Task: estimate the hybrid DFT (HSE06) result for C_O-In_Hf in monoclinic hafnium oxide (remark: the host may rearrange around C_O–In_Hf(+5)).
Answer: μ_spin(q = +5) 0 Bohr magnetons